Computed values

| Crystal | Symmetry | System | Functional | Remark | Substitutional energy [eV] |
|---|---|---|---|---|---|
| tetragonal Ni2CoMn | P4/mmm | titanium substitutional on manganese, 1 in 8 | r2SCAN | doubtful | -0.53 |
| cubic CoMn2Ge | F-43m | niobium substitutional on germanium, 1 in 8 | r²SCAN+rVV10 | - | 0.45 |
| PtSi3As2 | P1 | Ga substituting for Si (site 1 of 6), 1 in 18 | r2SCAN | - | 0.38 |
| tetragonal Zr3GeO8 | I-42m | lanthanum substitutional on zirconium (4-fold site), 1 in 6 | MACE-MPA-0 (machine-learned potential) | - | 2.21 |
| orthorhombic GaCuMg6 | Amm2 | manganese substitutional on magnesium (site 2 of 4), 1 in 24 | PET-OMat-S (machine-learned potential) | - | 0.53 |
| W3S4Te2 | Cm | V substituting for W (next to 5 S and 1 Te), 1 in 9 | optB88-vdW | doubtful: it includes the strain energy of another functional's geometry | -0.49 |
| YInO3 | P63cm | Ru substituting for In, 1 in 6 | r2SCAN | - | 3.42 |
| tetragonal Al3AgAs2Te2 | P-4m2 | selenium substitutional on tellurium, 1 in 8 | PET-MAD-S 1.6 (machine-learned potential) | - | -0.60 |
| tetragonal FeCs3Br5 | I4/mcm | selenium substitutional on bromine (next to 1 Fe), 1 in 20 | PET-OMat-S (machine-learned potential) | - | 1.21 |
| hexagonal Y5Ge3 | P63/mcm | hafnium substitutional on yttrium (8-fold site), 1 in 20 | PBEsol | - | 0.60 |
| monoclinic indium vanadate | C2/m | gold substitutional on indium (site 1 of 2), 1 in 4 | LDA | doubtful: it includes the strain energy of another functional's geometry | 5.61 |
| tetragonal FeRuLaP2 | I-4m2 | zirconium substitutional on lanthanum, 1 in 5 | PBEsol | - | 1.25 |
| orthorhombic V2TaGe6 | C222 | molybdenum substitutional on vanadium, 1 in 8 | PBEsol | - | 0.18 |
| trigonal Al5Ga3N7P | P3m1 | tin substitutional on aluminum (site 1 of 5), 1 in 15 | SevenNet-0 (machine-learned potential) | - | 3.85 |
| ZnTe | P6422 | Ti substituting for Zn, 1 in 12 | PBEsol | - | 0.57 |
| stannite-type copper zinc tin sulfide | - | zirconium substitutional on tin, 1 in 4 | r²SCAN+SOC | doubtful: it includes the strain energy of another functional's geometry | -3.06 |
| trigonal Ga6Ta10C | P-31m | germanium substitutional on gallium, 1 in 12 | HSE06 | - | -0.54 |
| tetragonal ZnRh5Sc2B2 | P4/mbm | selenium substitutional on boron, 1 in 8 | SOGGA11 | doubtful: it includes the strain energy of another functional's geometry | 1.13 |
| hexagonal hafnium lead carbide | P63/mmc | phosphorus substitutional on carbon, 1 in 8 | TM | doubtful: it includes the strain energy of another functional's geometry | 0.62 |
| orthorhombic In5Rh | Pmma | zinc substitutional on indium (site 1 of 4), 1 in 20 | PBEsol | - | 0.01 |
| orthorhombic Cu4Sr2GeAs3 | C222 | hafnium substitutional on strontium, 1 in 6 | r²SCAN+SOC | doubtful: it includes the strain energy of another functional's geometry | 2.19 |
| Na2AgP | Cmcm | Cd substituting for Na, 1 in 16 | MACE-MPA-0 (machine-learned potential) | - | 0.90 |
| cubic InFe4Ti | F-43m | tungsten substitutional on titanium, 1 in 4 | PBEsol | doubtful | 1.57 |
| MgZr12Al3 | P4/mmm | Sn substituting for Al (site 1 of 2), 1 in 6 | HSE06 | doubtful: it includes the strain energy of another functional's geometry | -0.35 |
| double perovskite La2MgGeO6 | - | strontium substitutional on lanthanum, 1 in 6 | r2SCAN | - | 3.89 |
| Ga3Al5N7As | Cm | Sn substituting for Ga (site 1 of 3), 1 in 6 | r²SCAN-L | doubtful: it includes the strain energy of another functional's geometry | 2.43 |
| cubic strontium titanium oxide | - | barium substitutional on strontium, 1 in 8 | WC | doubtful: it includes the strain energy of another functional's geometry | 0.31 |
| trigonal CV2 | P-3m1 | germanium substitutional on carbon, 1 in 9 | LDA | doubtful: it includes the strain energy of another functional's geometry | 4.68 |
| alpha-BFO | - | zinc substitutional on bismuth, 1 in 6 | PBEsol | doubtful: the cell isn't fully relaxed | 0.75 |
| tetragonal AgScY2 | P4/mmm | tantalum substitutional on scandium, 1 in 8 | r²SCAN+SOC | doubtful: it includes the strain energy of another functional's geometry | 0.66 |
| Sr4N2HBr | R-3m | C substituting for N, 1 in 8 | r²SCAN+D4 | doubtful: it includes the strain energy of another functional's geometry | 3.86 |
| alpha-V2O5 | Pmmn | Sb substituting for V, 1 in 8 | HSE06 | - | 5.11 |